Calculated properties

With DFT-r2SCAN, we obtain for Y<sub>4</sub>Ag<sub>3</sub>Al (space group P4/mmm) a plasma energy (a) of 4.0 eV and a plasma energy (c) of 3.2 eV.